Simulation summary

When an O atom (bonded to 4 In; 3.52 Å from the defect) at interstitial H (charge -1; as a hydroxyl; nearest metals Ga at 2.4 Å, In at 2.6 Å, In at 2.7 Å, Ga at 2.7 Å and Ga at 2.9 Å) in a-InGaZnO4 (low density, 5.53 g/cc) is calculated with HSE06 on r2SCAN geometries (remark: such values missed their lab check; a learned potential made the glass; metals trap two of the electrons, and in HSE06 such forms are almost never as stable as charge +1), the ¹⁷O quadrupolar coupling constant C_Q is -2.42 MHz.